Simulation summary

According to ωB97X-D3(BJ), gaseous LuBr2 (name: lutetium dibromide) has a Hirshfeld charge on the Lu atom of 0.55 e, a Hirshfeld charge on each Br atom of -0.27 e, a Hirshfeld spin population on the Lu atom of 0.93 and a Hirshfeld spin population on each Br atom of 0.04.